Computed values

dried a-SiO2 with strained, exposed Si atoms and 1.4 free OH groups per nm², C atom (bonded to 2 H and 2 C; C-C 1.52 to 1.54 Å) of intact adsorbed BuPO3H2, surface coverage 0.69 nm⁻²
functional: HSE06 ΔSCF on r2SCAN+rVV10 geometries
remark: not checked against measurements; one small patch, and a learned potential made the glass; the surface is metastable, as it has a lower form; at best metastable, as a reacted form is lower
core-level C 1s binding-energy shift (relative to C bonded to 2 H and 2 C in gaseous BuPO3H2, 1.52 and 1.53 Å from its heavy neighbours): 0.58 eV

bare Ru(0001), C atom (in C5H7CuO2; bonded to 3 H and C; C-C 1.50 Å) of the adsorbed product of the step Cu(acac)2 → Cu(acac)* + acac*, coverage 0.99 per nm²
functional: PBEsol ΔSCF on r2SCAN+rVV10 geometries
remark: not checked against measurements; the product may have lower forms
C 1s CLS relative to C coordinated to 4 H in an isolated CH4 molecule, with the pre-adsorption surface work function added: -0.79 eV